Simulation summary

Task: estimate the r2SCAN meta-GGA result for N in place of O near the interface of amorphous SiO₂ atop amorphous InGaZnO₄ in model 2 (3.5 Å into the a-InGaZnO₄ from interface 2) (remark: one site in one model; the glass itself may hold the carrier; the same calculation in HSE06 missed its lab check).
Answer: 0/-1 CTL referenced to the VBM of amorphous InGaZnO₄ 0.68 eV

Task: estimate the HSE06 hybrid DFT result for C on O's site with added H near the interface of amorphous Al2O3 on amorphous InGaZnO4 (0.1 Å into the amorphous InGaZnO4 from interface 2) (remark: one site in one model; one charge is only metastable; the glass itself may hold the carrier; the defect moves or rebonds away from this site; its depth differs with its charge; this method missed its lab check).
Answer: +3/-1 CTL referenced to the VBM of amorphous InGaZnO₄ 2.83 eV

Q: What does r2SCAN meta-GGA give for W_Ga-H complex near the a-HfO₂/a-InGaZnO₄ interface (1.4 Å into the a-InGaZnO₄ from interface 1) (remark: one site in one model; one charge is only metastable; the glass itself may hold the carrier; includes a wider rearrangement of the stack; not checked against measurements)?
A: The +3/+2 CTL referenced to the VBM of amorphous InGaZnO₄ is 1.73 eV.